Calculated properties

Calculations on one Rh atom on free-standing monolayer 1T-SnS2 with one S vacancy in the upper face with r²SCAN+rVV10 (remark: this method missed its lab check) yield a depth of the deepest binding site below the free-atom energy (positive if bound) of 6.08 eV, an energy at the top of the pass-through barrier, relative to the atom far from the sheet of -3.81 eV, an energy change on moving one Rh atom from the bulk to its most stable site of -0.29 eV, a saddle-point energy for Rh permeation through the sheet, relative to bulk Rh of 1.97 eV, an energy at the most stable site relative to an adatom on the pristine sheet of -1.44 eV and a transition-state energy for passing through the sheet, relative to an adatom on the pristine sheet of 0.82 eV.

Calculations on one Fe adatom on free-standing monolayer h-BN with a tetravacancy (one N and its three neighbours removed) whose 6 rim atoms each hold one H with RPBE on r²SCAN+rVV10 geometries (remark: the same calculation in r2SCAN+rVV10 missed its lab check) yield a depth of the deepest binding site below the free-atom energy (positive if bound) of -0.10 eV, an energy at the top of the pass-through barrier, relative to the atom far from the sheet of 0.82 eV, an energy at the most stable site relative to an adatom on the pristine sheet of -0.05 eV and a transition-state energy for passing through the sheet, relative to an adatom on the pristine sheet of 0.68 eV.

Calculations on the substitutional F-P pair (both on Cu sites) in copper [Fm-3m] (108-site supercell, 3.93 Å apart, on lattice sites 4.37 Å apart, sharing 2 host neighbours) with r²SCAN (remark: this method missed its lab check on indium's pairs in Cu and Ag) yield a pair binding energy (positive when binding is favorable) of -0.010 eV.

Calculations on one Cr atom on substrate-free monolayer 1H-WS2 with a W-centred vacancy including three of its first-shell S atoms (cut from the top face) with r²SCAN+rVV10 (remark: this method missed its lab check) yield a depth of the deepest binding site below the free-atom energy (positive if bound) of 4.61 eV, an energy at the top of the pass-through barrier, relative to the atom far from the sheet of -4.43 eV, an energy change on moving one Cr atom from the bulk to its most stable site of -0.87 eV, a saddle-point energy for Cr permeation through the sheet, relative to bulk Cr of -0.69 eV, an energy at the most stable site relative to an adatom on the pristine sheet of -3.57 eV and a transition-state energy for passing through the sheet, relative to an adatom on the pristine sheet of -3.39 eV.

With rev-vdW-DF2, we obtain for one Mg atom on a free-standing pristine NbS2 monolayer with the trigonal prismatic 1H structure (remark: the same calculation in r2SCAN+rVV10 missed its lab check) a depth of the deepest binding site below the free-atom energy (positive if bound) of 2.90 eV, an energy at the top of the pass-through barrier, relative to the atom far from the sheet of 1.21 eV, an energy change on moving one Mg atom from the bulk to its most stable site of -1.53 eV and a saddle-point energy for Mg permeation through the sheet, relative to bulk Mg of 2.58 eV.

With RPBE on r²SCAN+rVV10 geometries, we obtain for one In atom on a free-standing pristine MoS2 monolayer with the trigonal prismatic 1H structure (remark: the same calculation in r2SCAN+rVV10 missed its lab check) a depth of the deepest binding site below the free-atom energy (positive if bound) of 0.67 eV and an energy at the top of the pass-through barrier, relative to the atom far from the sheet of 6.60 eV.

With rev-vdW-DF2 on r²SCAN+rVV10 geometries, we obtain for one Ag atom on free-standing monolayer h-BN with a six-atom hole (one ring) (remark: the same calculation in r2SCAN+rVV10 missed its lab check) a depth of the deepest binding site below the free-atom energy (positive if bound) of 3.07 eV and an energy at the most stable site relative to an adatom on the pristine sheet of -2.89 eV.

With rev-vdW-DF2 on r²SCAN+rVV10 geometries, we obtain for Rh adatom on free-standing 1H-phase MoS2 monolayer with three missing S columns about a single ring (remark: the same calculation in r2SCAN+rVV10 missed its lab check) a depth of the deepest binding site below the free-atom energy (positive if bound) of 6.10 eV, an energy at the top of the pass-through barrier, relative to the atom far from the sheet of -5.19 eV, an energy at the most stable site relative to an adatom on the pristine sheet of -2.81 eV and a transition-state energy for passing through the sheet, relative to an adatom on the pristine sheet of -1.90 eV.

With r²SCAN+rVV10, we obtain for one Au atom on a free-standing trigonal-prismatic (1H) MoS2 monolayer missing two adjacent S atoms from its upper face (remark: this method missed its lab check) a depth of the deepest binding site below the free-atom energy (positive if bound) of 3.35 eV, an energy at the top of the pass-through barrier, relative to the atom far from the sheet of 1.72 eV, an energy change on moving one Au atom from the bulk to its most stable site of 0.47 eV, a saddle-point energy for Au permeation through the sheet, relative to bulk Au of 5.54 eV, an energy at the most stable site relative to an adatom on the pristine sheet of -2.31 eV and a transition-state energy for passing through the sheet, relative to an adatom on the pristine sheet of 2.76 eV.

With r²SCAN+rVV10 on rev-vdW-DF2 geometries, we obtain for one K atom on a substrate-free 1H-NbS2 single layer with an isolated S vacancy in the upper atomic plane of S (remark: this method missed its lab check; noisy, as this method makes the sheet falsely magnetic; a site away from the opening is lower) a depth of the deepest binding site below the free-atom energy (positive if bound) of 3.53 eV and an energy at the most stable site relative to an adatom on the pristine sheet of 0.12 eV.

Calculations on V on free-standing 1L h-BN with a single-ring hexavacancy with r²SCAN+rVV10 (remark: this method missed its lab check) yield a depth of the deepest binding site below the free-atom energy (positive if bound) of 5.80 eV, an energy change on moving one V atom from the bulk to its most stable site of -0.88 eV and an energy at the most stable site relative to an adatom on the pristine sheet of -5.13 eV.

Calculations on one Na atom on free-standing monolayer 1T-PtS2 with one S vacancy in the upper face with RPBE on r²SCAN+rVV10 geometries (remark: the same calculation in r2SCAN+rVV10 missed its lab check) yield a depth of the deepest binding site below the free-atom energy (positive if bound) of 2.05 eV, an energy at the top of the pass-through barrier, relative to the atom far from the sheet of 1.16 eV, an energy at the most stable site relative to an adatom on the pristine sheet of -0.63 eV and a transition-state energy for passing through the sheet, relative to an adatom on the pristine sheet of 2.57 eV.

With r²SCAN+rVV10, we obtain for one W atom on freestanding graphene with a single C vacancy surrounded by 3 substitutional N atoms in place of its rim atoms (remark: this method missed its lab check; a lower state that displaces an atom of the sheet isn't counted) a depth of the deepest binding site below the free-atom energy (positive if bound) of 5.88 eV, an energy change on moving one W atom from the bulk to its most stable site of 2.47 eV and an energy at the most stable site relative to an adatom on the pristine sheet of -5.29 eV.

With rev-vdW-DF2, we obtain for one Mo atom on a free-standing pristine TaS2 monolayer with the trigonal prismatic 1H structure (remark: the same calculation in r2SCAN+rVV10 missed its lab check) a depth of the deepest binding site below the free-atom energy (positive if bound) of 5.22 eV, an energy at the top of the pass-through barrier, relative to the atom far from the sheet of -2.77 eV, an energy change on moving one Mo atom from the bulk to its most stable site of 1.55 eV and a saddle-point energy for Mo permeation through the sheet, relative to bulk Mo of 4.00 eV.

With HSE06+rVV10 on r²SCAN+rVV10 geometries, we obtain for one Nb atom on free-standing graphene with a six-atom hole (one ring) whose 6 rim atoms each carry one H (remark: the same calculation in r2SCAN+rVV10 missed its lab check; a lower state that displaces an atom of the sheet isn't counted) a depth of the deepest binding site below the free-atom energy (positive if bound) of 2.08 eV and an energy at the most stable site relative to an adatom on the pristine sheet of -0.88 eV.

With PBEsol on rescaled r²SCAN geometries, we obtain for the N-O pair, with N interstitial and O substituting off-center for Ir, in iridium [Fm-3m] (108-site supercell, 2.27 Å apart, sharing no host neighbours, N beside 3 Ir, O beside 3 Ir) (remark: not checked against measurements; may include binding to the vacancy beside O; the interaction reaches far, so further shells and periodic images may matter) a pair binding energy (positive when binding is favorable) of 0.854 eV.

Calculations on one Zn atom on free-standing monolayer 1H-MoS2 with a 21.8° tilt boundary of pentagons and heptagons, with Mo-Mo bonds with r²SCAN+rVV10 (remark: this method missed its lab check) yield a depth of the deepest binding site below the free-atom energy (positive if bound) of 1.61 eV, an energy at the top of the pass-through barrier, relative to the atom far from the sheet of -0.76 eV, an energy change on moving one Zn atom from the bulk to its most stable site of 0.07 eV, a saddle-point energy for Zn permeation through the sheet, relative to bulk Zn of 0.92 eV, an energy at the most stable site relative to an adatom on the pristine sheet of -1.42 eV and a transition-state energy for passing through the sheet, relative to an adatom on the pristine sheet of -0.57 eV.

Calculations on lone sodium atom on a free-standing one-layer 1T-SnS2 membrane with two S vacancies, one in each face and as near each other as possible with rev-vdW-DF2 on r²SCAN+rVV10 geometries (remark: the same calculation in r2SCAN+rVV10 missed its lab check; a site away from the opening is lower) yield a depth of the deepest binding site below the free-atom energy (positive if bound) of 2.13 eV and an energy at the most stable site relative to an adatom on the pristine sheet of 0.16 eV.

With rev-vdW-DF2 on r²SCAN+rVV10 geometries, we obtain for one Na atom on free-standing pristine hexagonal bilayer SiO2 (remark: the same calculation in r2SCAN+rVV10 missed its lab check) a depth of the deepest binding site below the free-atom energy (positive if bound) of 0.33 eV and an energy at the top of the pass-through barrier, relative to the atom far from the sheet of 0.42 eV.

With RPBE on r²SCAN+rVV10 geometries, we obtain for one Re atom on free-standing monolayer 1H-WS2 with one W vacancy (remark: the same calculation in r2SCAN+rVV10 missed its lab check; a second code binds it more weakly) a depth of the deepest binding site below the free-atom energy (positive if bound) of 11.42 eV.

With RPBE on r²SCAN+rVV10 geometries, we obtain for one Ag atom on suspended single-layer 1H-MoSe2 with a vacancy cluster of one Mo plus its six nearest-neighbour Se atoms (remark: the same calculation in r2SCAN+rVV10 missed its lab check; the empty opening is metastable) a depth of the deepest binding site below the free-atom energy (positive if bound) of 3.30 eV and an energy at the most stable site relative to an adatom on the pristine sheet of -3.14 eV.

Calculations on one Sn atom on substrate-free monolayer 1H-TaS2 with one vacant Ta site with RPBE on rev-vdW-DF2 geometries (remark: the same calculation in r2SCAN+rVV10 missed its lab check) yield a depth of the deepest binding site below the free-atom energy (positive if bound) of 4.62 eV, an energy at the top of the pass-through barrier, relative to the atom far from the sheet of -3.63 eV, an energy at the most stable site relative to an adatom on the pristine sheet of -1.51 eV and a transition-state energy for passing through the sheet, relative to an adatom on the pristine sheet of -0.52 eV.

With PBEsol on rescaled r²SCAN geometries, we obtain for the C-C pair (interstitial C) in Mo [Im-3m] (108-site supercell, 1.48 Å apart, sharing no host neighbours, each C beside 4 Mo) (remark: not checked against measurements; the interaction reaches far, so further shells and periodic images may matter) a pair binding energy (positive when binding is favorable) of -1.753 eV.

Calculations on one Li atom on free-standing pristine monolayer 1T-TiS2 with rev-vdW-DF2 on r²SCAN+rVV10 geometries (remark: the same calculation in r2SCAN+rVV10 missed its lab check) yield a depth of the deepest binding site below the free-atom energy (positive if bound) of 3.40 eV and an energy at the top of the pass-through barrier, relative to the atom far from the sheet of -0.34 eV.

Calculations on one Zn atom on free-standing graphene with a four-atom hole (one C and its three neighbours) with HSE06+rVV10 on r²SCAN+rVV10 geometries (remark: the same calculation in r2SCAN+rVV10 missed its lab check) yield a depth of the deepest binding site below the free-atom energy (positive if bound) of 0.16 eV and an energy at the most stable site relative to an adatom on the pristine sheet of -0.01 eV.

Calculations on lone molybdenum atom on a free-standing one-layer 1T-HfSe2 membrane with two Se vacancies, one in each face and as near each other as possible with r²SCAN+rVV10 (remark: this method missed its lab check; includes a lasting relaxation of the sheet; the empty opening is metastable) yield a depth of the deepest binding site below the free-atom energy (positive if bound) of 3.63 eV, an energy change on moving one Mo atom from the bulk to its most stable site of 2.36 eV and an energy at the most stable site relative to an adatom on the pristine sheet of -0.90 eV.

With RPBE on r²SCAN+rVV10 geometries, we obtain for one Hf atom on free-standing pristine monolayer 1H-MoS2 (remark: the same calculation in r2SCAN+rVV10 missed its lab check; a lower state that displaces an atom of the sheet isn't counted) a depth of the deepest binding site below the free-atom energy (positive if bound) of 2.04 eV.

With rev-vdW-DF2 on r²SCAN+rVV10 geometries, we obtain for Cu adatom on free-standing 1H-phase MoS2 monolayer with three missing S columns about a single ring (remark: the same calculation in r2SCAN+rVV10 missed its lab check) a depth of the deepest binding site below the free-atom energy (positive if bound) of 3.77 eV, an energy at the top of the pass-through barrier, relative to the atom far from the sheet of -2.46 eV, an energy at the most stable site relative to an adatom on the pristine sheet of -2.41 eV and a transition-state energy for passing through the sheet, relative to an adatom on the pristine sheet of -1.11 eV.

Calculations on lone hafnium atom on a free-standing one-layer 1T-SnS2 membrane with two S vacancies, one in each face and as near each other as possible with r²SCAN+rVV10 (remark: this method missed its lab check; a lower state that displaces an atom of the sheet isn't counted) yield a depth of the deepest binding site below the free-atom energy (positive if bound) of 7.88 eV, an energy change on moving one Hf atom from the bulk to its most stable site of -1.19 eV and an energy at the most stable site relative to an adatom on the pristine sheet of -1.28 eV.

Calculations on one K atom on substrate-free monolayer 1H-MoS2 with a Mo-centred vacancy including three of its first-shell S atoms (cut from the top face) with HSE06+rVV10 on r²SCAN+rVV10 geometries (remark: the same calculation in r2SCAN+rVV10 missed its lab check) yield a depth of the deepest binding site below the free-atom energy (positive if bound) of 3.00 eV, an energy at the top of the pass-through barrier, relative to the atom far from the sheet of 0.23 eV, an energy at the most stable site relative to an adatom on the pristine sheet of -1.08 eV and a transition-state energy for passing through the sheet, relative to an adatom on the pristine sheet of 2.15 eV.

Calculations on one Y atom on a free-standing h-BN monolayer with a four-atom vacancy (one B atom plus its three nearest neighbors removed) with HSE06+rVV10 on r²SCAN+rVV10 geometries (remark: the same calculation in r2SCAN+rVV10 missed its lab check) yield a depth of the deepest binding site below the free-atom energy (positive if bound) of 2.68 eV, an energy at the top of the pass-through barrier, relative to the atom far from the sheet of -2.65 eV, an energy at the most stable site relative to an adatom on the pristine sheet of -2.16 eV and a transition-state energy for passing through the sheet, relative to an adatom on the pristine sheet of -2.13 eV.

With PBEsol on rescaled r²SCAN geometries, we obtain for a pair of substitutional titanium (replacing aluminum) and interstitial carbon atoms in copper dialuminide [I4/mcm] (θ phase structure, 96-site supercell) (remark: not checked against measurements; the interaction reaches far, so further shells and periodic images may matter) an E_bind for the most energetically favourable geometry found (positive if bound) of 0.258 eV.